{"compound": "reaction Ru(chd)(CO)* → Ru(chd)* + CO* on Ru/Si-terminated CsCl-type RuSi(110) precovered with 14.4 Si per nm²", "system": "0.97 nm² cell, chd: 1,3-cyclohexadiene", "method": "harmonic transition-state theory on rev-vdW-DF2", "remark": "this method missed its lab check on clean surfaces' barriers; the surface itself rearranges; an adsorbed state may be short-lived; the saddle has no imaginary mode on a rigid slab", "log10 of the backward rate constant in s⁻¹ (300 °C, per site at unit coverages)": 5.0}
{"compound": "MoBr₄* + Si* → MoBr₃* + SiBr* step on Si-terminated Mo₃Si(110) bearing a Si precoverage of 17.7 atoms per nm²", "system": "slab cell with a surface area of 1.35 nm²", "method": "harmonic transition-state theory on r2SCAN+rVV10//rev-vdW-DF2", "remark": "the same calculation in rev-vdW-DF2 missed its lab check on clean surfaces' barriers; the surface itself rearranges; an adsorbed state may be short-lived; the barrier may be too high, as the path starts above the reactants' lowest state; the search may have missed a lower arrangement of the layer; a lower path, on which other bonds change too, may exist; the barrier may be too low, as DFT didn't follow the whole path; DFT didn't follow the whole path", "log10 of the backward rate constant in s⁻¹ (300 °C, per site at unit coverages)": -11.1}
{"compound": "the reaction Al(CH3)3F* + WF5* → Al(CH3)2F* + W(CH3)F5* on W(110)", "method": "harmonic transition-state theory on optB88-vdW//rev-vdW-DF2", "remark": "the same calculation in rev-vdW-DF2 missed its lab check on barriers; a bond is so stretched that an adsorbate may be little more than its pieces; a lower path, on which other bonds change too, may exist; the path's real top is probably higher; only an estimate, as no saddle converged; further bonds break past the saddle", "log10 of the backward rate constant in s⁻¹ (300 °C, per site at unit coverages)": 10.1}
{"compound": "cleavage of SiH₄* into SiH₃* and H* on the (0001) face of ruthenium predosed with 3.1 Me-amd per square nanometre", "system": "1.59 nm² cell, Me-amd: N,N'-dimethylacetamidinate", "method": "harmonic transition-state theory on rev-vdW-DF2", "remark": "this method missed its lab check on clean surfaces' barriers", "log10 of the backward rate constant in s⁻¹ (300 °C, per site at unit coverages)": 7.0}
{"compound": "reaction AlH(EtCp)* → Al(EtCp)* + H* on Al/Ru-terminated RuAl(110)", "method": "harmonic transition-state theory on optB88-vdW//rev-vdW-DF2", "remark": "the same calculation in rev-vdW-DF2 missed its lab check on barriers; no saddle, as the path falls straight to the products", "log10 of the backward rate constant in s⁻¹ (300 °C, per site at unit coverages)": 11.3}
{"compound": "breakdown of CH₃OH* into CH₃* and OH* on an Mo(110) surface carrying a preadsorbed I layer of 6.2 atoms per nm²", "system": "slab cell with a surface area of 1.12 nm²", "method": "harmonic transition-state theory on RPBE//rev-vdW-DF2", "remark": "only an estimate, as no saddle converged", "log10 of the backward rate constant in s⁻¹ (300 °C, per site at unit coverages)": -2.8, "log10 of the reaction probability per collision from the gas (300 °C, if the layer doesn't block it)": -15.1}
{"compound": "reaction Rh(cyclo[CCH2CH2CHCHCH2CH2CH])(Cp)* → Rh(Cp)* + cyclo[CCH2CH2CHCHCH2CH2CH]* on Rh(100)", "method": "harmonic transition-state theory on r2SCAN+rVV10//rev-vdW-DF2", "remark": "the same calculation in rev-vdW-DF2 missed its lab check on barriers; the barrier may be too low, as DFT didn't follow the whole path; the barrier may be far too high, as the path may not begin at the reactant's lowest pose", "log10 of the backward rate constant in s⁻¹ (300 °C, per site at unit coverages)": 4.4}
{"compound": "elementary step OH* → H* + O* on the (111) surface of NiSi terminated by both Ni and Si, pre-covered with 13.0 O per nm²", "system": "slab cell with a surface area of 1.16 nm²", "method": "harmonic transition-state theory on rev-vdW-DF2", "remark": "this method missed its lab check on clean surfaces' barriers; the surface itself rearranges; the layer rearranges into a lower form than its reference; an adsorbed state may be short-lived; the layer has a lower arrangement that the search missed; may include a further rebuilding of the surface; may be too fast, as any rise to the separated fragments isn't counted", "log10 of the backward rate constant in s⁻¹ (300 °C, per site at unit coverages)": 4.3}
{"compound": "elementary step CH₃CH₂CH₃* → CH₃CH₂CH₂* + H* on the Al/Cu-terminated η2-CuAl(001) surface, with cell axes ordered b < c < a", "method": "harmonic transition-state theory on RPBE//rev-vdW-DF2", "log10 of the backward rate constant in s⁻¹ (300 °C, per site at unit coverages)": 0.8, "log10 of the reaction probability per collision from the gas (300 °C)": -16.7}
{"compound": "reaction SiH₃Cl* → SiH₃* + Cl* on Si-terminated PtSi(011) (axes b < a < c) precovered with 15.8 Si per nm²", "system": "slab cell with a surface area of 1.58 nm²", "method": "harmonic transition-state theory on rev-vdW-DF2", "remark": "this method missed its lab check on clean surfaces' barriers; the surface itself rearranges; the layer rearranges into a lower form than its reference; the search may have missed a lower arrangement of the layer", "log10 of the backward rate constant in s⁻¹ (300 °C, per site at unit coverages)": -3.5}
{"compound": "reaction Ir(hfac)(CO)2* → Ir(hfac)(CO)* + CO* on Ir(100)", "system": "hfac: hexafluoroacetylacetonate", "method": "harmonic transition-state theory on RPBE//rev-vdW-DF2", "remark": "a bond is so stretched that an adsorbate may be little more than its pieces; the barrier may be too low, as DFT didn't follow the whole path; it probably has a faster way to split", "log10 of the backward rate constant in s⁻¹ (300 °C, per site at unit coverages)": 4.3}
{"compound": "MoBr₂* → MoBr* + Br* on O-precovered, Si-terminated tetragonal MoSi₂(112) (12.1 O/nm²)", "system": "slab cell with a surface area of 1.24 nm²", "method": "harmonic transition-state theory on rev-vdW-DF2", "remark": "this method missed its lab check on clean surfaces' barriers; the surface itself rearranges; the layer rearranges into a higher form than its reference, and a lower one may exist; the layer has a lower arrangement that the search missed; the saddle has no imaginary mode on a rigid slab; may include a further rebuilding of the surface", "log10 of the backward rate constant in s⁻¹ (300 °C, per site at unit coverages)": 3.2}
{"compound": "reaction HfCpCl* → Hf(Cp)* + Cl* on Si-terminated HfSi(210) (axes b < c < a)", "method": "harmonic transition-state theory on RPBE//rev-vdW-DF2", "remark": "a lower minimum than the products' lies just after the saddle", "log10 of the backward rate constant in s⁻¹ (300 °C, per site at unit coverages)": 9.9}
{"compound": "the reaction SiCl2I2* → SiCl2I* + I* on Si/Ti-terminated Ti5Si3(0001)", "method": "harmonic transition-state theory on rev-vdW-DF2", "remark": "this method missed its lab check on barriers; the program warned about an electronic state; it probably has a faster way to split; a reactant or product has no intact minimum", "log10 of the backward rate constant in s⁻¹ (300 °C, per site at unit coverages)": -8.1}
{"compound": "reaction Ni(dmap)2* → Ni(CH3N(CH3)CH2C(CH3)O)(dmap)* + H* on Al-terminated Ni2Al3(10-11)", "system": "dmap: 1-dimethylamino-2-propoxide", "method": "harmonic transition-state theory on rev-vdW-DF2", "remark": "this method missed its lab check on barriers; a bond is so stretched that an adsorbate may be little more than its pieces", "log10 of the backward rate constant in s⁻¹ (300 °C, per site at unit coverages)": 2.9}
{"compound": "reaction Sc(Me-amd)Cp2* → ScCp2* + Me-amd* on Sc/Si-terminated ScSi(010) (axes c < a < b)", "system": "Me-amd: N,N'-dimethylacetamidinate", "method": "harmonic transition-state theory on optB88-vdW//rev-vdW-DF2", "remark": "the same calculation in rev-vdW-DF2 missed its lab check on barriers", "log10 of the backward rate constant in s⁻¹ (300 °C, per site at unit coverages)": 3.5, "log10 of the reaction probability per collision from the gas (300 °C)": 0.0}